DFT results

amorphous In-Ga-Zn-O (In:Ga:Zn = 1:3:6), H on metal at an O vacancy holding two H (charge 0) by DFT (r2SCAN) (remark: such values missed their lab check, which had only other elements; a learned potential made the glass; some sites include a lasting rearrangement of the glass) → size of the quadrupole coupling C_Q of ²H (mean over 8 sites) 0.068 MHz, size of the quadrupole coupling C_Q of ²H (lowest of 8 sites) 0.044 MHz, size of the quadrupole coupling C_Q of ²H (highest of 8 sites) 0.083 MHz, scatter (1σ) of the size of the quadrupole coupling C_Q of ²H (over 8 sites) 0.012 MHz
amorphous gallium zinc oxide with an atomic Ga:Zn ratio of 1:2, Ga atom (neighbours O at 1.81, 1.81 and 1.92 Å; nearest metal Zn at 2.55 Å; 3.02 Å from the defect) with the most spin in its sphere at an O vacancy holding one H (charge 0; as H on metal; the missing O was bonded to 2 Ga and 1 Zn; nearest metals Zn at 1.6 Å, Ga at 1.8 Å, Zn at 3.0 Å, Ga at 3.0 Å and Zn at 3.4 Å) by DFT (r2SCAN) (remark: a learned potential made the glass; this form is never the stable one in HSE06) → net s spin on the atom (in its PAW sphere) 0.056 electrons, net p spin on the atom (in its PAW sphere) 0.097 electrons, net d spin on the atom (in its PAW sphere) 0.019 electrons